r²SCAN run on In5GaAs4N2 (P1, no. 1) (remark: doubtful: it includes the strain energy of another functional's geometry) finished: energy relative to the composition-weighted average of In5GaAs6 and In5GaN6 in their Cm forms = 91.86 meV atom⁻¹
r²SCAN run on In5GaAsN5 (Cm, no. 8) (remark: doubtful: it includes the strain energy of another functional's geometry) finished: energy relative to the composition-weighted average of In5GaAs6 and In5GaN6 in their Cm forms = 119.7 meV atom⁻¹